K2CuCl [Cmcm] was studied in HSE06, where its E_form equals -0.86 eV atom⁻¹. Within WC, the Zr-Zn compound ZrZn2 [P6_3/mmc, No. 194] is found to have an E_form of -0.22 eV atom⁻¹. Experiment gives ZrZn2 (Fd-3m) a formation enthalpy of -148 kJ/mol (298 K). Within r²SCAN, lutetium dysprosium oxide (LuDyO4) [Cm, No. 8] is found to have an E_form of -3.22 eV atom⁻¹. RbAuSe2O8 [P-1, No. 2] was studied in r²SCAN, where its E_form equals -0.78 eV atom⁻¹. Within r2SCAN+D3(BJ), Zn2SnSiAs4 [I-4, No. 82] is found to have an E_form of -0.25 eV atom⁻¹. Within MACE-MPA-0 (machine-learned potential), the Sc-Ti-Pd compound Sc2TiPd3 [Cmmm, No. 65] is found to have an E_form of -0.76 eV atom⁻¹. the Ir-Cu-Al compound Ir2CuAl [Fm-3m, No. 225] was studied in revTPSS, where its E_form equals -0.36 eV atom⁻¹. Rb2KInI3Br [Pm, No. 6] was studied in GGA-PBEsol, where its E_form equals -1.41 eV atom⁻¹. TaTi2InB [P4/mmm] was studied in r2SCAN+SOC, where its E_form equals -0.34 eV atom⁻¹. the Nb-Ru-Al compound Nb2Ru3Al [Cmmm, No. 65] was studied in HSE06, where its E_form equals -0.66 eV atom⁻¹. Within SevenNet-l3i5 (machine-learned potential), strontium titanium tin oxide (Sr3Ti2SnO9) [P-3m1, No. 164] is found to have an E_form of -2.82 eV atom⁻¹. Within r²SCAN, Fr5CuO2Te [P4/mmm, No. 123] is found to have an E_form of -1.12 eV atom⁻¹.